Calculated properties

L12 Ag3Mg [#221] by r2SCAN → main component Vzz of the EFG tensor at Mg 0.00 ×10²¹ V/m², main component Vzz of the EFG tensor at Ag -3.15 ×10²¹ V/m², η of the EFG at Ag 0.00